Simulation summary

We ran r2SCAN+rVV10 on a (1 1 0)-oriented surface of K₃BrCl₂ (Immm, No. 71) and found that its surface energy is 0.29 J/m². We ran r²SCAN on a (101̄3)-oriented surface of Zr₃CN₂ (P3̄m1, No. 164) and found that its surface energy is 1.95 J/m². We ran r²SCAN on the (001) surface of Ti4Cd3 (I4/mmm) and found that its surface energy is 1.01 J/m². When a (1 1 1)-oriented surface of K₃SbSe₃ (P2₁3, No. 198) is calculated with r2SCAN+rVV10, the surface energy is 0.37 J/m². When the (0001) surface of KCrO2 (R-3m) is calculated with r2SCAN+U, the surface energy is 0.75 J/m². We ran r2SCAN+rVV10 on a (3 1 1̄)-oriented surface of Na₂O₂Br (C2/c, No. 15) and found that its surface energy is 0.25 J/m². We ran r²SCAN on the (210) surface of orthorhombic TiNiSi (Pnma) (no spin) and found that its surface energy is 2.25 J/m². When the (010) surface of ZrBi (Cmcm) is calculated with r2SCAN+rVV10, the surface energy is 0.89 J/m². We ran r²SCAN on a (1 1 1)-oriented surface of orthorhombic ZnSb and found that its surface energy is 0.40 J/m². We ran r²SCAN on a (3 1 1)-oriented surface of PdCd₆O₈ (Fm3̄m, No. 225) and found that its surface energy is 1.41 J/m². We ran r²SCAN on the (0001) surface of TbPt2Cu3 (P6/mmm) and found that its surface energy is 1.69 J/m². When a (1 1 3)-oriented surface of Sn₂Mg₆La (P4/mmm, No. 123) is calculated with r²SCAN, the surface energy is 0.66 J/m². When a (1 1 0)-oriented surface of SnGeO₄ (Cmmm, No. 65) is calculated with r2SCAN+rVV10, the surface energy is 1.55 J/m². When a (1 1 0)-oriented surface of CdMg₃O₄ (Pm3̄m, No. 221) is calculated with r²SCAN, the surface energy is 1.08 J/m². When a (2 1 1)-oriented surface of CuRb₂Br₅ (I4mm, No. 107) is calculated with r2SCAN+rVV10 (remark: may be polar), the surface energy is 0.25 J/m². When a (1 1 0)-oriented surface of Rb₃SbSe₄ (Pnma, No. 62) is calculated with r2SCAN+rVV10, the surface energy is 0.29 J/m². We ran r²SCAN on a (1 0 0)-oriented surface of Ga₂GeO₅ (P1̄, No. 2) and found that its surface energy is 0.93 J/m². We ran r²SCAN on the (2-1-12) surface of LuSnSbO6 (P312) and found that its surface energy is 1.33 J/m². We ran r2SCAN+rVV10 on a (112̄0)-oriented surface of wurtzite ZnSe and found that its surface energy is 0.51 J/m². Experiment gives ZnSe (F-43m) a surface energy of 0.6 J/m² ((110) face, fracture energy, fracture experiments). We ran r²SCAN on a (0 3 1)-oriented surface of Ga₄Mg₇Sr₃ (Immm, No. 71) and found that its surface energy is 0.79 J/m². When a (1 5 0)-oriented surface of InLa₂N (Cmcm, No. 63) is calculated with GGA-PBEsol, the surface energy is 0.77 J/m². We ran r2SCAN+rVV10 on a (1 0 3)-oriented surface of Zn₂GeSe₄ (I4̄, No. 82) and found that its surface energy is 0.66 J/m². We ran r²SCAN on the (211) surface of Sc2UO6 (P42/mnm) and found that its surface energy is 1.12 J/m². We ran GGA-PBEsol on a (2 1 0)-oriented surface of CoMoB₂ (Pnma, No. 62) (treated as non-magnetic) and found that its surface energy is 2.91 J/m². We ran r2SCAN+U on the (221) surface of Gd2MoO6 (C2/c) and found that its surface energy is 0.89 J/m². When a (2 0 1)-oriented surface of Ti₂SrBaO₆ (P4mm, No. 99) is calculated with r²SCAN, the surface energy is 1.23 J/m². When a (112̄0)-oriented surface of Sn₃Zr₅N (P6₃/mcm, No. 193) is calculated with r²SCAN, the surface energy is 1.54 J/m². When a (123̄2)-oriented surface of In₃PTe₃ (R3m, No. 160) is calculated with r2SCAN+rVV10 (remark: perhaps lowered by a distortion), the surface energy is 0.56 J/m². We ran r²SCAN on a (1 2 1)-oriented surface of olivine-type Ca₂GeO₄ and found that its surface energy is 1.10 J/m². We ran r2SCAN+rVV10 on the (150) surface of GaSbS3 (Cmc21) (remark: perhaps lowered by a distortion) and found that its surface energy is 0.28 J/m². We ran r²SCAN on a (1 1 1)-oriented surface of RuMgLaSrO₆ (Pc, No. 7) and found that its surface energy is 1.41 J/m². When a (0 2 1)-oriented surface of paraelectric Sn₂P₂S₆ is calculated with r2SCAN+rVV10, the surface energy is 0.28 J/m².